DFT results

We ran PET-OMat-S+D3(BJ) (machine-learned potential) on Mg1 Se2 Zn1 [P6₃mc] (biaxially strained by +1.2% in the (0001) plane) and found that its E_strain is 2.159 meV per atom and its average in-plane stress (tensile positive) is 1.154 GPa.
We ran rSCAN on F6 Li2 Mn1 [P3̄m1] (biaxially strained by +2% in the (0001) plane) and found that its magnetic moment per atom is 0.33 Bohr magnetons per atom.
We ran PET-OMat-S (machine-learned potential) on InGaAs2 [P3m1] (remark: without LO-TO splitting) and found that its highest Γ-point phonon frequency is 229 cm^-1.
When Cd1 O2 Zn1 [P3m1] (biaxially strained by +1.5% in the (0001) plane) is calculated with r²SCAN, the computed minimum direct band gap is 0.392 eV.